Crystal	Symmetry	System	Theory	Remark	Smallest-magnitude principal value of the ¹¹⁵In hyperfine tensor [MHz]	¹¹⁵In A-tensor principal component (middle in magnitude) [MHz]	¹¹⁵In HFC tensor principal value of greatest magnitude [MHz]
zinc-blende InP	F-43m	vacancy of P next to interstitial H, charge +1, spin 1/2, about Cs symmetry, nucleus: In with 3 P at 2.56 to 2.60 Å, with the most spin	HSE	this charge is never the stable one; the isotropic part lacks core polarization	2545	2549	2907